{"formula": "ferroelectric LiNbO3", "sg": "R3c", "case": "Pd on Nb's site", "xc": "DFT-HSE06", "remark": "a charge may not be stable", "ZPL for capture of a valence-band hole (initial charge state -2) [eV]": 2.95, "relaxation energy E_rel (hole capture, initial charge -2) [eV]": 1.15, "avg. phonon energy (h⁺ capture at q = -2) [meV]": 78, "Huang–Rhys factor (lower bound) for hole capture in the -2 charge state": 14.7, "classical hole capture barrier (q = -2) [eV]": 0.71, "luminescence peak if a centre of charge -2 captures a hole radiatively [eV]": 1.80}
{"formula": "polar orthorhombic (Pca21) ZrO2 with Nd on 6.25% of the cation sites and compensating vacancies on 1.56% of the O sites", "case": "clamped to the polar phase's (111) plane at 0% biaxial strain, in its own lowest orientation, one quasi-random Zr30Nd2O63 cell", "xc": "DFT-PBEsol", "remark": "not checked against measurements", "smallest pseudocubic lattice constant [Å]": 5.076, "bpc (apc ≤ bpc ≤ cpc) [Å]": 5.115, "longest pseudocubic axis [Å]": 5.274}
{"formula": "amorphous InGaZnO_x (In/Ga/Zn molar ratio 3/2/1)", "case": "O atom (neighbours Ga at 1.85 Å (which has 5 O), Ga at 2.04 Å (5 O), Zn at 2.05 Å (5 O), In at 2.15 Å (6 O)), defect-free, quenched sample 4, 1 eV broadening, energy scale calibrated to ZnO's measured peak", "xc": "LAK with a full core hole on r2SCAN geometries", "remark": "not checked against measurements; a learned potential made the glass", "cross section at the 1st of 3 maxima in the O K-edge NEXAFS spectrum [Mb]": 1.16, "O K-edge XANES peak height (absolute cross section, 2nd of 3 peaks) [Mb]": 0.84, "O K-edge NEXAFS cross section at the 3rd of 3 maxima [Mb]": 0.97}
{"formula": "CH3 adsorbed on Al-terminated θ-CuAl2(001) precovered with 1.1 iPr-amd per nm²", "case": "1.83 nm² cell, iPr-amd: N,N'-diisopropylacetamidinate", "xc": "rev-vdW-DF2", "minimum adsorbate–surface C–Al distance [Å]": 2.01, "C–H bond length in the adsorbate [Å]": 1.10}
{"formula": "the reaction Ru(cymene)(chd)* → Ru(cymene)* + chd* on Ru(10-15) precovered with 0.6 cymene per nm²", "case": "1.69 nm² cell, chd: 1,3-cyclohexadiene, cymene: p-cymene", "xc": "harmonic transition-state theory on RPBE//rev-vdW-DF2", "remark": "the barrier may be far too high, as the path may not begin at the reactant's lowest pose; the layer rearranges into a higher form than its reference, and a lower one may exist; close to its periodic image, so may depend on the cell's size; the search may have missed a lower arrangement of the layer; may be too fast, as any rise to the separated fragments isn't counted", "log10 of the reactive uptake coefficient at 300 °C, excluding site blocking by the layer": -6.9}
{"formula": "ordered Hf0.5Zr0.5O2", "sg": "P2_1", "case": "selenium substituting for oxygen, an ordered alloy, on the 2a site with 2 Zr + 1 Hf + 1 O neighbours at a mean 2.21 Å", "xc": "DD-RSH-CAM", "remark": "this charge state isn't settled", "nearest-neighbor Se-O distance (charge state +4) [Å]": 1.75, "Se off-site displacement, q = +4 [Å]": 1.32, "nearest-neighbor Se-O distance (charge state +2) [Å]": 1.83, "Se off-site displacement, q = +2 [Å]": 0.18, "nearest-neighbor Se-Zr distance (charge state 0) [Å]": 2.44, "Se off-site displacement, q = 0 [Å]": 0.49}
{"formula": "Si(Hf) substitutional point defect at the 180° domain wall with (010) wall plane in FE orthorhombic Pca2_1 HfO2", "case": "with the tetragonal pattern kept and the polar layers in register, at +1% biaxial strain across the polar axis, charge 0, defect at (0, 0, 0) of the non-polar parent's cell, one defect per 53 Å² of wall", "xc": "PBEsol on r2SCAN+rVV10 geometries", "remark": "not checked against measurements", "abs(E_domain 1 − E_domain 2) of the defect [eV]": 0.000}
{"formula": "baddeleyite-type HfO2", "case": "complex of lanthanum substituting for hafnium and an interstitial copper atom, net spin 1 μB at charge -1 and 0 μB at charge -2", "xc": "HISS", "remark": "one charge is never the lowest (negative U)", "mass-weighted lattice relaxation ΔQ between the -1 and -2 charge states [amu^½ Å]": 2.62, "maximum atomic displacement between charge states -1 and -2 [Å]": 0.16}
{"formula": "amorphous InGaZnO_x (In/Ga/Zn molar ratio 1/3/6)", "case": "Ga atom (bonded to 4 O; 2.67 Å from the defect) at interstitial H (charge -1; as H on metal; nearest metals Zn at 1.6 Å, In at 2.2 Å, Zn at 2.6 Å, Ga at 2.7 Å and Ga at 3.1 Å)", "xc": "HSE06 on r2SCAN geometries", "remark": "such values missed their lab check; a learned potential made the glass; usually not the lowest form at this charge; includes a lasting rearrangement of the glass", "C_Q(⁷¹Ga) [MHz]": -14.0}
{"formula": "amorphous InGaZnO4 with a low mass density of 5.53 g cm⁻³", "case": "O atom (bonded to 2 Ga; to 2 Ga and 1 Zn without the defect; 3.51 Å from the defect) at an O vacancy (charge +2; the missing O was bonded to 1 In, 1 Ga and 2 Zn; nearest metals Zn at 1.5 Å, Ga at 2.3 Å, In at 2.4 Å, Ga at 3.2 Å and Zn at 3.3 Å)", "xc": "DFT-r2SCAN", "remark": "not checked against measurements; a learned potential made the glass; without the cell's charged background, about 0.2 eV higher per unit of positive charge; with the core hole its sign may differ", "initial-state O 1s core-level shift (CLS) from the mean O binding energy in the defect-free film [eV]": -0.54, "defect-induced initial-state shift in the O 1s binding energy of the same atom [eV]": -0.54}
{"formula": "pristine (110) facet of Mo", "case": "ordered monolayer of the phosphonic acid C18H39O3P (R-PO(OH)2 → RPO3H* + ½ H2, R = octadecyl)", "xc": "r2SCAN+rVV10 on rev-vdW-DF2 geometries", "remark": "not checked against measurements; a small difference, which magnifies errors", "ΔE per added molecule (3.58 → 4.09 molecules/nm², ΔE < 0 favorable) [eV]": -4.8}
{"formula": "cubic InP", "sg": "F-43m", "case": "complex of oxygen substituting for phosphorus and silicon substituting for indium, charge 0, atom: Si with 1 O at 1.62 Å and 3 P at 2.28 to 2.37 Å, part of the defect", "xc": "r2SCAN ΔSCF", "remark": "such values missed their lab check; one k-point can split like atoms by about 0.3 eV; the frozen core may make Si's shifts 10 to 20% too large", "Si 2p core-level binding energy shift relative to substitutional Si on the In site in charge state +1 [eV]": -0.24, "initial-state Si 2p binding-energy shift with respect to the Si_In defect with charge +1 [eV]": -0.53, "Si 2p XPS shift due to final-state effects (referenced to silicon substituting for indium in the +1 charge state) [eV]": 0.29}